Computed values

cubic lead cobalt tungstate | r²SCAN | density of electronic states g(E) within roughly 0.2 eV on either side of the Fermi level 0.472 states/eV per atom | DOS spin polarization near EF -100 % | maximum site-projected spin moment 2.714 μB
Mo3Ni5 (#25) | AM05 | density of electronic states g(E) within roughly 0.2 eV on either side of the Fermi level 1.172 states/eV per atom